First-principles data

Within r²SCAN+rVV10, Ba6PtTi2O11 (Immm) is found to have a ρ_calc of 6.79 g/cm3, a formation energy ΔEcp relative to the most competing phases of -22 meV per atom and an E_coh per atom of 6.06 eV per atom.
ordered Sb2Te0.5Se2.5 (P2_1) was studied in r²SCAN+rVV10, where its ρ_calc equals 5.67 g/cm3, its formation energy ΔEcp relative to the most competing phases equals 27 meV per atom and its E_coh per atom equals 2.96 eV per atom.
Tm3O4F (C2/c) was studied in r²SCAN, where its ρ_calc equals 9.15 g/cm3 and its formation energy ΔEcp relative to the most competing phases equals 43 meV per atom.
Within r²SCAN+U, CaCuO2 (C2/m) is found to have a ρ_calc of 4.64 g/cm3 and a formation energy ΔEcp relative to the most competing phases of 47 meV per atom.